compound, system, functional, remark, nuclear quadrupole coupling constant C_Q of ⁶⁷Zn [MHz]
amorphous Ga-Zn-O with Ga:Zn = 1:5, "Zn atom (bonded to 3 O; 3.49 Å from the defect) at an O vacancy holding one H (charge +1; as H on metal; the missing O was bonded to 4 Zn; nearest metals Zn at 1.8 Å, Zn at 1.9 Å, Zn at 2.6 Å, Zn at 2.7 Å and Zn at 3.1 Å)", HSE06 on r²SCAN geometries, such values missed their lab check; a learned potential made the glass, 53.1